Calculated properties

crystal, case, method, remark, ns(defect) − ns(no defect) within the same atom's sphere
amorphous In-Zn-O with In:Zn = 1:5, "Zn atom (with a share of the trapped electrons; neighbours O at 1.98 and 1.99 Å; nearest metal Zn at 2.36 Å; 1.65 Å from the defect) at an O vacancy (charge 0; the missing O was bonded to 1 In and 3 Zn; nearest metals Zn at 1.6 Å, Zn at 2.1 Å, Zn at 2.3 Å, In at 2.6 Å and Zn at 3.3 Å)", r²SCAN, a learned potential made the glass, 0.14
amorphous In-Ga-Zn oxide (In:Ga:Zn = 1:4:1), "In atom (with a share of the trapped electrons; neighbours O at 2.16, 2.21 and 2.30 Å; nearest metal Ga at 2.99 Å; 3.71 Å from the defect) at interstitial H (charge -1; as a hydroxyl; nearest metals Ga at 2.4 Å, Ga at 2.7 Å, In at 2.8 Å, In at 3.0 Å and Ga at 3.1 Å)", r²SCAN, "a learned potential made the glass; metals trap two of the electrons, and in HSE06 such forms are almost never as stable as charge +1", 0.28
"amorphous multicomponent oxide with In, Ga and Zn cations in a mole ratio of 5:1:6", "Zn atom (with a share of the trapped electrons; neighbours O at 1.96, 2.07 and 2.07 Å; nearest metal Zn at 2.75 Å; 1.81 Å from the defect) at an O vacancy with one H 3.3 Å away (charge -1; as H on metal; the missing O was bonded to 2 In and 2 Zn; the metals nearest to the vacant site are In at 1.6 Å, Zn at 1.8 Å, Zn at 2.0 Å, Zn at 2.3 Å and Zn at 3.6 Å)", r²SCAN, "a learned potential made the glass; it may ionize in a larger cell; metals trap two of the electrons, and in HSE06 such forms are almost never as stable as charge +1", 0.06
amorphous In-Ga-Zn oxide (In:Ga:Zn = 1:2:1), "In atom (with a share of the trapped electrons; neighbours O at 2.10, 2.19, 2.25 and 2.30 Å; nearest metal Ga at 2.67 Å; 1.52 Å from the defect) at an O vacancy with one H 3.5 Å away (charge -1; as H on metal; the missing O was bonded to 1 In and 2 Ga; the metals nearest to the vacant site are In at 1.5 Å, Ga at 1.7 Å, In at 2.6 Å, Ga at 2.9 Å and Ga at 3.2 Å)", r²SCAN, "a learned potential made the glass; metals trap two of the electrons, and in HSE06 such forms are almost never as stable as charge +1", 0.08
amorphous Ga-Zn-O with Ga:Zn = 1:1, "Ga atom (with a share of the trapped electrons; neighbours O at 1.83, 1.87 and 1.92 Å; nearest metal Zn at 2.48 Å; 1.68 Å from the defect) at an O vacancy (charge 0; the missing O was bonded to 1 Ga and 2 Zn; nearest metals Zn at 1.4 Å, Ga at 1.7 Å, Zn at 1.9 Å, Ga at 3.1 Å and Ga at 3.4 Å)", r²SCAN, a learned potential made the glass, 0.07
amorphous In-Zn oxide (In:Zn = 1:1), "In atom (with a share of the trapped electrons; neighbours O at 2.14, 2.14, 2.22 and 2.52 Å; nearest metal Zn at 2.61 Å; 2.33 Å from the defect) at an O vacancy holding one H (charge -1; as H on metal; the missing O was bonded to 3 In; nearest metals In at 2.1 Å, In at 2.2 Å, In at 2.3 Å, Zn at 3.1 Å and Zn at 3.2 Å)", r²SCAN, "a learned potential made the glass; it may ionize in a larger cell; metals trap two of the electrons, and in HSE06 such forms are almost never as stable as charge +1", 0.18
amorphous In-Zn-O with In:Zn = 2:1, "In atom (with a share of the trapped electrons; neighbours O at 2.09, 2.16, 2.25 and 2.28 Å; nearest metal In at 2.84 Å; 1.96 Å from the defect) at an O vacancy (charge 0; the missing O was bonded to 4 In; nearest metals In at 1.4 Å, In at 2.0 Å, In at 2.4 Å, In at 2.8 Å and Zn at 3.7 Å)", r²SCAN, a learned potential made the glass, 0.10
amorphous Ga-Zn-O with Ga:Zn = 1:2, "Ga atom (with a share of the trapped electrons; neighbours O at 1.88, 1.94, 1.96 and 2.11 Å; nearest metal Ga at 2.56 Å; 1.87 Å from the defect) at an O vacancy holding one H (charge -1; as H on metal; the missing O was bonded to 3 Ga; nearest metals Ga at 1.5 Å, Ga at 1.9 Å, Ga at 2.0 Å, Zn at 2.5 Å and Zn at 3.4 Å)", r²SCAN, "a learned potential made the glass; it may ionize in a larger cell; metals trap two of the electrons, and in HSE06 such forms are almost never as stable as charge +1", 0.07
amorphous Ga-Zn-O with Ga:Zn = 5:1, "Ga atom (with a share of the trapped electrons; neighbours O at 1.88, 1.92 and 1.95 Å; nearest metal Ga at 2.49 Å; 4.66 Å from the defect) at interstitial H (charge -1; as a hydroxyl; nearest metals Ga at 2.4 Å, Ga at 2.5 Å, Ga at 2.6 Å, Ga at 2.6 Å and Ga at 2.9 Å)", r²SCAN, a learned potential made the glass; metals trap two of the electrons; includes a lasting rearrangement of the glass, 0.07
"amorphous multicomponent oxide with In, Ga and Zn cations in a mole ratio of 1:1:4", "In atom (with a share of the trapped electrons; neighbours O at 2.16, 2.20, 2.29, 2.40 and 2.55 Å; nearest metal Zn at 2.65 Å; 5.23 Å from the defect) at interstitial H (charge -1; as a hydroxyl; nearest metals Ga at 2.4 Å, Ga at 2.6 Å, Ga at 2.6 Å, Zn at 2.7 Å and Zn at 2.8 Å)", r²SCAN, "a learned potential made the glass; it may ionize in a larger cell; metals trap two of the electrons, and in HSE06 such forms are almost never as stable as charge +1; includes a lasting rearrangement of the glass", 0.13
amorphous In-Ga-Zn oxide (In:Ga:Zn = 2:1:2), "In atom (with a share of the trapped electrons; neighbours O at 2.11, 2.18 and 2.25 Å; nearest metal In at 2.89 Å; 4.06 Å from the defect) at interstitial H (charge -1; as a hydroxyl; nearest metals Zn at 2.4 Å, In at 2.5 Å, Zn at 2.7 Å, In at 2.9 Å and In at 3.0 Å)", r²SCAN, "a learned potential made the glass; it may ionize in a larger cell; metals trap two of the electrons, and in HSE06 such forms are almost never as stable as charge +1", 0.20
amorphous In-Ga-O with In:Ga = 1:1, "In atom (with a share of the trapped electrons; neighbours O at 2.11, 2.14, 2.28, 2.29 and 2.47 Å; nearest metal Ga at 2.69 Å; 2.0 Å from the defect) at an O vacancy holding one H (charge -1; as H on metal; the missing O was bonded to 3 In and 1 Ga; nearest metals Ga at 1.7 Å, In at 2.0 Å, In at 2.4 Å, In at 2.7 Å and In at 2.9 Å)", r²SCAN, "a learned potential made the glass; the structure isn't a minimum in HSE06; it may ionize in a larger cell; metals trap two of the electrons, and in HSE06 such forms are almost never as stable as charge +1", 0.09
amorphous InGaZnO4 generated with a cooling rate of 3 K/ps, "Zn atom (with a share of the trapped electrons; neighbours O at 1.98, 2.01 and 2.08 Å; nearest metal Ga at 2.50 Å; 1.42 Å from the defect) at an O vacancy with one H 2.4 Å away (charge -1; as H on metal; the missing O was bonded to 2 Ga and 1 Zn; the metals nearest to the vacant site are Zn at 1.4 Å, Ga at 1.4 Å, Ga at 2.0 Å, Zn at 3.4 Å and Zn at 3.7 Å)", r²SCAN, "a learned potential made the glass; it may ionize in a larger cell; metals trap two of the electrons, and in HSE06 such forms are almost never as stable as charge +1", 0.05
"amorphous multicomponent oxide with In, Ga and Zn cations in a mole ratio of 2:3:1", "Ga atom (with a share of the trapped electrons; neighbours O at 1.94, 1.97 and 2.03 Å; nearest metal In at 2.80 Å; 4.64 Å from the defect) at interstitial H (charge -1; as a hydroxyl; nearest metals Zn at 2.4 Å, Zn at 2.5 Å, In at 2.6 Å, Ga at 2.9 Å and Ga at 3.3 Å)", r²SCAN, "a learned potential made the glass; metals trap two of the electrons, and in HSE06 such forms are almost never as stable as charge +1; includes a lasting rearrangement of the glass", 0.13
amorphous Ga-Zn-O with Ga:Zn = 1:5, "Zn atom (with a share of the trapped electrons; neighbours O at 1.99, 2.15 and 2.16 Å; nearest metal Zn at 2.76 Å; 1.79 Å from the defect) at an O vacancy (charge 0; the missing O was bonded to 4 Zn; nearest metals Zn at 1.5 Å, Zn at 1.8 Å, Zn at 1.9 Å, Zn at 2.5 Å and Zn at 3.3 Å)", r²SCAN, a learned potential made the glass, 0.09
amorphous Ga-Zn oxide (Ga:Zn = 2:1), "Ga atom (with a share of the trapped electrons; neighbours O at 1.85, 1.92 and 2.05 Å; nearest metal Zn at 2.43 Å; 1.71 Å from the defect) at an O vacancy (charge 0; the missing O was bonded to 2 Ga and 1 Zn; nearest metals Ga at 1.7 Å, Zn at 1.7 Å, Ga at 2.4 Å, Ga at 3.2 Å and Ga at 3.5 Å)", r²SCAN, a learned potential made the glass, 0.14